- HfO2 (space group Pca21), N on O's site next to interstitial H, charge +1, spin 1/2, on the O site with 3 Hf at a mean 2.10 Å, about C1 symmetry, nucleus: Hf with 6 O at 2.03 to 2.25 Å and 1 N at 2.22 Å, 2.22 Å from the atom with the most spin: DD-PBE0 on HSE06 geometries (remark: this charge is never the stable one; the electron may be partly the host's own; the isotropic part lacks core polarization) isotropic ¹⁷⁷Hf hyperfine coupling a -7.20 MHz, axial ¹⁷⁷Hf hyperfine coupling b (A∥ = a + 2b) 0.83 MHz